Relaxed structures from a DFT study of Ru on Si's site at the 30° Shockley partial in Si (Fd-3m)

They can include metastable forms and reference structures, such as a clean host or a free molecule. Learned potentials proposed many of the starting structures, and made any amorphous part.

The defect in the perfect supercell (RuSi575, charge -2), relaxed in r2SCAN:
576
Lattice="20.0042 -18.8602 0 20.0042 18.8602 0 0 0 15.3993" pbc="T T T"
Si 20.006 -16.501 0
Si 22.228 -15.716 0
Si 15.56 -13.36 0.001
Si 22.229 -13.358 -0.001
Si 17.783 -12.573 0
Si 11.115 -10.216 0.001
Si 17.783 -10.216 -0.001
Si 13.337 -9.43 0
Si 20.006 -9.43 -0.001
Si 13.337 -7.072 0
Si 20.006 -7.072 -0.001
Si 8.892 -6.287 0
Si 15.56 -6.286 -0.001
Si 22.229 -6.286 -0.002
Si 8.892 -3.929 0
Si 15.56 -3.929 -0.001
Si 22.229 -3.928 -0.001
Si 28.898 -3.928 0.001
Si 35.566 -3.928 0.003
Si 31.121 -3.155 0
Si 4.446 -3.143 0.001
Si 11.114 -3.143 -0.001
Si 17.782 -3.142 -0.001
Si 24.451 -3.143 0
Si 4.446 -0.785 0
Si 11.114 -0.785 -0.001
Si 17.782 -0.785 -0.001
Si 24.452 -0.785 0
Si 37.788 -0.785 0.002
Si 0.002 0.001 0.001
Si 6.669 0 0
Si 13.337 0.001 -0.001
Si 20.005 0.001 -0.001
Si 26.675 0 0
Si 33.342 -0.003 0.001
Si 6.669 2.358 -0.001
Si 13.337 2.359 -0.001
Si 20.005 2.359 0
Si 26.674 2.358 0.001
Si 33.342 2.356 0.001
Si 15.559 3.145 0
Si 22.228 3.144 0
Si 28.897 3.142 0.001
Si 35.564 3.142 0.001
Si 8.892 5.502 -0.002
Si 15.559 5.502 -0.001
Si 22.228 5.502 0.001
Si 28.897 5.5 0.001
Si 11.114 6.288 -0.001
Si 17.782 6.288 0
Si 24.451 6.287 0.001
Si 31.119 6.286 0.001
Si 17.782 8.646 0
Si 24.451 8.645 0.001
Si 20.005 9.431 0.001
Si 26.674 9.43 0.001
Si 20.005 11.788 0.002
Si 26.673 11.788 0.001
Si 22.228 12.574 0.002
Si 22.228 14.932 0.001
Si 17.784 15.718 0.003
Si 18.894 -15.716 1.925
Si 18.895 -13.358 1.925
Si 25.562 -13.358 1.924
Si 14.449 -12.574 1.925
Si 21.117 -12.573 1.924
Si 14.449 -10.216 1.925
Si 21.118 -10.215 1.924
Si 27.787 -10.215 1.923
Si 10.004 -9.43 1.925
Si 16.672 -9.43 1.924
Si 23.341 -9.429 1.923
Si 10.003 -7.072 1.925
Si 16.672 -7.072 1.924
Si 23.343 -7.072 1.922
Si 30.009 -7.071 1.924
Si 12.226 -6.287 1.925
Si 18.894 -6.286 1.924
Si 25.568 -6.286 1.922
Si 32.227 -6.281 1.92
Si 5.558 -3.929 1.925
Si 12.226 -3.929 1.924
Si 18.894 -3.928 1.924
Si 25.564 -3.929 1.924
Si 32.231 -3.928 1.928
Si 7.78 -3.143 1.925
Si 14.448 -3.143 1.924
Si 21.117 -3.143 1.924
Si 27.786 -3.143 1.924
Si 34.453 -3.143 1.926
Si 1.112 -0.785 1.926
Si 7.78 -0.785 1.924
Si 14.448 -0.785 1.924
Si 21.117 -0.785 1.924
Si 27.786 -0.786 1.926
Si 34.453 -0.786 1.927
Si 3.335 0.001 1.925
Si 10.003 0.001 1.924
Si 16.671 0.001 1.924
Si 23.34 0.001 1.925
Si 30.01 -0.003 1.925
Si 36.676 0 1.926
Si 3.335 2.358 1.925
Si 10.003 2.359 1.923
Si 16.671 2.359 1.924
Si 23.34 2.358 1.925
Si 30.009 2.355 1.925
Si 36.676 2.358 1.926
Si 5.558 3.144 1.924
Si 12.226 3.145 1.923
Si 18.894 3.145 1.925
Si 25.563 3.143 1.926
Si 32.231 3.142 1.926
Si 12.225 5.502 1.923
Si 18.894 5.502 1.925
Si 25.562 5.501 1.926
Si 32.231 5.5 1.926
Si 7.781 6.288 1.923
Si 14.447 6.291 1.922
Si 21.116 6.287 1.926
Si 27.785 6.286 1.926
Si 21.116 8.645 1.926
Si 27.785 8.644 1.926
Si 14.447 8.65 1.923
Si 10.005 9.432 1.922
Si 16.67 9.432 1.924
Si 23.339 9.43 1.926
Si 16.669 11.787 1.926
Si 23.339 11.788 1.926
Si 18.893 12.575 1.925
Si 25.562 12.574 1.926
Si 18.895 14.932 1.927
Si 21.117 15.717 1.926
Si 22.228 -15.716 3.85
Si 22.228 -13.358 3.849
Si 17.783 -12.573 3.85
Si 24.451 -12.573 3.849
Si 17.783 -10.215 3.849
Si 24.452 -10.215 3.849
Si 13.337 -9.43 3.85
Si 20.006 -9.43 3.849
Si 26.674 -9.429 3.848
Si 13.337 -7.072 3.85
Si 20.007 -7.072 3.848
Si 26.675 -7.072 3.849
Si 15.56 -6.286 3.849
Si 22.23 -6.286 3.848
Si 28.897 -6.287 3.848
Si 8.892 -3.929 3.85
Si 15.56 -3.929 3.849
Si 22.229 -3.929 3.849
Si 28.898 -3.929 3.849
Si 11.114 -3.143 3.849
Si 17.782 -3.143 3.849
Si 24.452 -3.143 3.849
Si 11.114 -0.785 3.849
Si 17.783 -0.785 3.849
Si 24.452 -0.785 3.85
Si 6.669 0.001 3.849
Si 13.337 0.001 3.849
Si 20.006 0.001 3.849
Si 6.669 2.358 3.849
Si 13.337 2.359 3.849
Si 20.005 2.359 3.85
Si 8.891 3.144 3.849
Si 15.559 3.146 3.849
Si 8.892 5.502 3.848
Si 15.559 5.505 3.849
Si 11.114 6.288 3.848
Si 17.782 6.288 3.85
Si 11.114 8.645 3.848
Si 13.336 9.431 3.849
Si 13.336 11.787 3.85
Si 15.558 12.574 3.85
Si 20.005 -16.502 3.85
Si 15.56 -13.359 3.85
Si 11.115 -10.216 3.85
Si 8.891 -6.287 3.851
Si 35.564 -3.928 3.851
Si 4.447 -3.143 3.851
Si 31.12 -3.143 3.851
Si 4.446 -0.785 3.85
Si 31.12 -0.785 3.852
Si 37.787 -0.785 3.851
Si 0.001 0.001 3.85
Si 26.675 0 3.85
Si 33.342 0 3.851
Si 26.674 2.358 3.851
Si 33.342 2.358 3.851
Si 22.228 3.144 3.85
Si 28.897 3.142 3.851
Si 35.565 3.144 3.851
Si 22.228 5.502 3.851
Si 28.897 5.5 3.851
Si 24.451 6.287 3.851
Si 31.119 6.286 3.85
Si 17.781 8.646 3.85
Si 24.451 8.645 3.851
Si 20.004 9.431 3.85
Si 26.673 9.43 3.851
Si 20.004 11.789 3.851
Si 26.672 11.788 3.851
Si 22.227 12.574 3.851
Si 22.228 14.932 3.851
Si 17.783 15.717 3.851
Si 18.894 -15.716 5.775
Si 18.894 -13.359 5.775
Si 25.562 -13.358 5.774
Si 14.449 -12.573 5.775
Si 21.117 -12.573 5.774
Si 14.449 -10.216 5.775
Si 21.117 -10.215 5.774
Si 27.785 -10.215 5.774
Si 10.004 -9.43 5.775
Si 16.672 -9.43 5.774
Si 23.34 -9.43 5.773
Si 10.003 -7.073 5.775
Si 16.672 -7.072 5.774
Si 23.34 -7.072 5.774
Si 30.007 -7.072 5.774
Si 12.226 -6.287 5.774
Si 18.895 -6.287 5.774
Si 25.562 -6.286 5.773
Si 32.227 -6.285 5.776
Si 5.558 -3.929 5.776
Si 12.226 -3.929 5.774
Si 18.894 -3.929 5.774
Si 25.563 -3.929 5.774
Si 32.23 -3.928 5.776
Si 7.78 -3.143 5.775
Si 14.448 -3.143 5.774
Si 21.117 -3.143 5.774
Si 27.787 -3.144 5.775
Si 34.453 -3.143 5.777
Si 1.112 -0.785 5.776
Si 7.78 -0.785 5.774
Si 14.448 -0.785 5.774
Si 21.117 -0.785 5.774
Si 27.786 -0.786 5.776
Si 34.453 -0.786 5.776
Si 3.335 0.001 5.775
Si 10.003 0.001 5.774
Si 16.671 0.002 5.774
Si 23.34 0 5.775
Si 30.008 0.001 5.776
Si 36.676 0 5.776
Si 3.335 2.358 5.775
Si 10.003 2.358 5.774
Si 16.671 2.36 5.774
Si 23.34 2.358 5.775
Si 30.008 2.358 5.776
Si 36.676 2.358 5.776
Si 5.558 3.144 5.774
Si 12.225 3.144 5.774
Si 18.893 3.145 5.775
Si 25.562 3.144 5.776
Si 32.231 3.143 5.776
Si 12.225 5.502 5.774
Si 18.893 5.503 5.775
Si 25.563 5.501 5.776
Si 32.231 5.501 5.776
Si 7.78 6.287 5.774
Si 14.447 6.288 5.774
Si 21.116 6.288 5.775
Si 27.786 6.286 5.775
Si 14.447 8.646 5.775
Si 21.116 8.646 5.776
Si 27.785 8.644 5.775
Si 10.003 9.431 5.774
Si 16.669 9.432 5.775
Si 23.339 9.43 5.776
Si 16.669 11.789 5.776
Si 23.337 11.788 5.777
Si 18.893 12.574 5.776
Si 25.561 12.574 5.776
Si 18.894 14.932 5.776
Si 21.116 15.717 5.776
Si 20.005 -16.502 7.7
Si 22.228 -15.716 7.7
Si 15.56 -13.359 7.7
Si 22.228 -13.359 7.699
Si 17.783 -12.573 7.7
Si 24.451 -12.573 7.699
Si 11.115 -10.216 7.7
Si 17.783 -10.215 7.699
Si 24.451 -10.215 7.698
Si 13.338 -9.43 7.7
Si 20.006 -9.43 7.699
Si 26.673 -9.43 7.698
Si 13.338 -7.072 7.699
Si 20.006 -7.072 7.699
Si 26.673 -7.072 7.698
Si 8.892 -6.287 7.7
Si 15.56 -6.286 7.699
Si 22.229 -6.286 7.699
Si 28.896 -6.287 7.698
Si 8.892 -3.929 7.7
Si 15.56 -3.928 7.699
Si 22.228 -3.928 7.699
Si 28.897 -3.93 7.701
Si 35.564 -3.928 7.702
Si 4.446 -3.143 7.7
Si 11.114 -3.143 7.699
Si 17.783 -3.143 7.698
Si 24.451 -3.143 7.699
Si 31.12 -3.143 7.701
Si 4.446 -0.785 7.7
Si 11.114 -0.785 7.699
Si 17.783 -0.785 7.699
Si 24.452 -0.786 7.7
Si 31.119 -0.786 7.701
Si 37.787 -0.785 7.701
Si 0.001 0 7.701
Si 6.669 0.001 7.699
Si 13.337 0.001 7.699
Si 20.006 0.001 7.699
Si 26.674 0 7.7
Si 33.342 0 7.701
Si 6.669 2.358 7.699
Si 13.337 2.358 7.699
Si 20.005 2.359 7.7
Si 26.674 2.358 7.701
Si 33.342 2.357 7.701
Si 8.892 3.144 7.699
Si 15.559 3.145 7.7
Si 22.228 3.144 7.7
Si 28.897 3.142 7.701
Si 35.564 3.144 7.701
Si 8.892 5.502 7.699
Si 15.558 5.504 7.7
Si 22.228 5.502 7.7
Si 28.897 5.5 7.701
Si 11.114 6.288 7.699
Si 17.781 6.288 7.7
Si 24.451 6.287 7.701
Si 31.119 6.286 7.701
Si 11.114 8.645 7.699
Si 17.781 8.646 7.701
Si 24.451 8.644 7.701
Si 13.336 9.433 7.701
Si 20.004 9.431 7.701
Si 26.673 9.43 7.7
Si 13.338 11.79 7.701
Si 20.001 11.788 7.703
Si 26.673 11.788 7.7
Si 15.559 12.575 7.702
Si 22.225 12.574 7.702
Si 22.227 14.932 7.701
Si 17.783 15.717 7.702
Si 18.894 -15.716 9.625
Si 18.894 -13.359 9.625
Si 25.562 -13.359 9.624
Si 14.449 -12.574 9.625
Si 21.117 -12.573 9.624
Si 14.449 -10.216 9.625
Si 21.118 -10.215 9.624
Si 27.786 -10.215 9.623
Si 10.004 -9.43 9.625
Si 16.672 -9.43 9.624
Si 23.341 -9.429 9.624
Si 10.003 -7.072 9.625
Si 16.672 -7.072 9.624
Si 23.342 -7.072 9.624
Si 30.007 -7.072 9.622
Si 12.226 -6.287 9.624
Si 18.895 -6.286 9.624
Si 25.565 -6.286 9.624
Si 32.224 -6.283 9.631
Si 5.557 -3.929 9.625
Si 12.226 -3.929 9.624
Si 18.894 -3.928 9.624
Si 25.563 -3.929 9.624
Si 32.23 -3.929 9.625
Si 7.78 -3.143 9.625
Si 14.448 -3.143 9.624
Si 21.117 -3.143 9.624
Si 27.785 -3.143 9.625
Si 34.452 -3.144 9.627
Si 1.112 -0.786 9.626
Si 7.78 -0.785 9.624
Si 14.449 -0.785 9.623
Si 21.117 -0.785 9.624
Si 27.786 -0.786 9.625
Si 34.453 -0.787 9.626
Si 3.335 0 9.625
Si 10.003 0.001 9.624
Si 16.671 0.001 9.623
Si 23.34 0 9.624
Si 30.009 -0.004 9.626
Si 36.675 0 9.626
Si 3.335 2.358 9.624
Si 10.003 2.358 9.624
Si 16.671 2.358 9.624
Si 23.34 2.358 9.625
Si 30.009 2.355 9.627
Si 36.676 2.358 9.626
Si 5.558 3.144 9.624
Si 12.226 3.144 9.623
Si 18.893 3.144 9.624
Si 25.563 3.143 9.626
Si 32.231 3.142 9.626
Si 12.225 5.501 9.623
Si 18.893 5.502 9.625
Si 25.562 5.501 9.626
Si 32.231 5.5 9.626
Si 7.78 6.288 9.623
Si 14.446 6.289 9.626
Si 21.116 6.287 9.625
Si 27.785 6.286 9.626
Si 14.447 8.649 9.626
Si 21.116 8.645 9.626
Si 27.785 8.644 9.625
Si 10.003 9.431 9.624
Si 16.669 9.432 9.627
Si 23.339 9.43 9.626
Si 16.664 11.788 9.63
Si 23.339 11.788 9.626
Si 18.889 12.575 9.629
Si 25.562 12.574 9.625
Si 18.893 14.932 9.627
Si 21.116 15.717 9.626
Si 22.229 -15.715 11.549
Si 22.229 -13.358 11.549
Si 17.782 -12.573 11.55
Si 24.452 -12.572 11.549
Si 17.783 -10.216 11.549
Si 24.453 -10.214 11.549
Si 13.338 -9.43 11.55
Si 20.006 -9.43 11.549
Si 26.676 -9.428 11.549
Si 13.337 -7.072 11.549
Si 20.007 -7.072 11.549
Si 8.892 -6.287 11.55
Si 15.56 -6.286 11.549
Si 22.23 -6.286 11.549
Si 28.906 -6.283 11.548
Si 8.892 -3.929 11.549
Si 15.56 -3.929 11.549
Si 22.229 -3.929 11.549
Si 28.896 -3.929 11.549
Si 11.114 -3.143 11.549
Si 17.782 -3.143 11.549
Si 24.451 -3.143 11.549
Si 4.446 -0.785 11.55
Si 11.114 -0.785 11.549
Si 17.783 -0.785 11.549
Si 24.452 -0.786 11.549
Si 6.669 0 11.549
Si 13.337 0.001 11.549
Si 20.005 0.001 11.549
Si 6.669 2.358 11.549
Si 13.336 2.359 11.549
Si 20.005 2.359 11.549
Si 8.891 3.144 11.549
Si 15.559 3.144 11.548
Si 22.228 3.144 11.55
Si 8.891 5.501 11.548
Si 15.559 5.502 11.549
Si 11.114 6.286 11.547
Si 17.782 6.288 11.55
Si 11.114 8.643 11.547
Si 20.006 -16.502 11.55
Si 15.56 -13.36 11.55
Si 11.115 -10.216 11.55
Si 26.677 -7.071 11.551
Si 35.564 -3.929 11.552
Si 31.12 -3.158 11.553
Si 4.446 -3.143 11.55
Si 31.121 -0.792 11.553
Si 37.787 -0.786 11.551
Si 0.001 0.001 11.551
Si 26.674 0 11.55
Si 33.341 -0.003 11.552
Si 26.674 2.357 11.55
Si 33.342 2.355 11.551
Si 28.897 3.142 11.551
Si 35.564 3.142 11.551
Si 22.228 5.501 11.55
Si 28.897 5.5 11.55
Si 24.451 6.287 11.55
Si 31.119 6.286 11.55
Si 17.781 8.645 11.552
Si 24.451 8.645 11.55
Si 13.331 9.434 11.557
Si 20.005 9.431 11.551
Si 26.674 9.43 11.55
Si 13.309 11.802 11.583
Si 20.005 11.788 11.551
Si 26.673 11.788 11.55
Si 15.55 12.577 11.562
Si 22.227 12.574 11.551
Si 22.228 14.932 11.551
Si 17.782 15.717 11.551
Si 18.894 -15.718 13.475
Si 18.894 -13.359 13.474
Si 25.564 -13.357 13.473
Si 14.449 -12.574 13.475
Si 21.117 -12.573 13.474
Si 14.449 -10.216 13.474
Si 21.118 -10.215 13.473
Si 27.789 -10.211 13.473
Si 10.004 -9.43 13.475
Si 16.672 -9.43 13.474
Si 23.341 -9.43 13.473
Si 10.003 -7.073 13.475
Si 16.672 -7.072 13.474
Si 23.342 -7.072 13.474
Si 30.055 -7.055 13.466
Si 12.226 -6.287 13.474
Si 18.895 -6.286 13.473
Si 25.565 -6.286 13.474
Ru 32.236 -6.292 13.479
Si 32.23 -3.981 13.478
Si 5.558 -3.929 13.475
Si 12.226 -3.929 13.474
Si 18.894 -3.929 13.473
Si 25.564 -3.928 13.474
Si 34.451 -3.157 13.478
Si 7.78 -3.143 13.474
Si 14.448 -3.143 13.473
Si 21.117 -3.143 13.473
Si 27.787 -3.144 13.475
Si 1.113 -0.785 13.475
Si 7.78 -0.785 13.474
Si 14.448 -0.785 13.473
Si 21.117 -0.785 13.474
Si 27.786 -0.787 13.475
Si 34.45 -0.791 13.476
Si 3.335 0.001 13.474
Si 10.003 0.001 13.473
Si 16.671 0.001 13.473
Si 23.34 0 13.474
Si 30.009 -0.003 13.475
Si 36.674 -0.003 13.476
Si 3.336 2.359 13.474
Si 10.003 2.358 13.473
Si 16.671 2.359 13.474
Si 23.34 2.358 13.475
Si 30.009 2.355 13.475
Si 36.675 2.355 13.475
Si 5.559 3.145 13.474
Si 12.225 3.145 13.473
Si 18.893 3.144 13.474
Si 25.563 3.144 13.475
Si 32.231 3.142 13.475
Si 12.226 5.503 13.473
Si 18.893 5.502 13.475
Si 25.562 5.501 13.475
Si 32.23 5.5 13.475
Si 7.784 6.29 13.473
Si 14.448 6.288 13.474
Si 21.116 6.287 13.475
Si 27.785 6.286 13.475
Si 14.447 8.645 13.474
Si 21.117 8.645 13.475
Si 27.785 8.644 13.475
Si 10.015 9.437 13.471
Si 16.669 9.432 13.475
Si 23.34 9.43 13.475
Si 16.671 11.789 13.477
Si 23.339 11.788 13.476
Si 18.893 12.574 13.476
Si 25.562 12.574 13.475
Si 18.893 14.931 13.476
Si 21.116 15.717 13.476
Si 24.452 -12.572 15.398
Si 24.453 -10.214 15.398
Si 26.677 -9.428 15.397
Si 26.682 -7.071 15.395
Si 28.912 -6.283 15.395
Si 31.121 -0.79 15.398
Si 8.891 3.144 15.398
Si 11.115 8.645 15.397
Si 13.332 9.436 15.39
Si 13.321 11.806 15.372
Si 15.557 12.578 15.395
